Simulation summary

Calculations on a pair made of interstitial C and Bi at a substitutional site in diamond cubic Si (charge state +1) with r2SCAN (remark: such values missed their lab check; one k-point can split like atoms by about 0.3 eV; the frozen core may make Si's shifts 10 to 20% too large) yield an initial-state Si 2p BE shift vs. pristine bulk (one atom, 1.3 Å from defect center) of 0.66 eV, an initial-state Si 2p BE shift vs. pristine bulk (one atom, 2.1 Å from defect center) of 0.81 eV, an initial-state Si 2p BE shift vs. pristine bulk (one atom, 3.0 Å from defect center) of 0.14 eV, an initial-state Si 2p BE shift vs. pristine bulk (one atom, 3.1 Å from defect center) of 0.14 eV, an initial-state Si 2p BE shift vs. pristine bulk (one atom, 3.4 Å from defect center) of 0.24 eV and an initial-state Si 2p BE shift vs. pristine bulk (one atom, 3.5 Å from defect center) of 0.23 eV.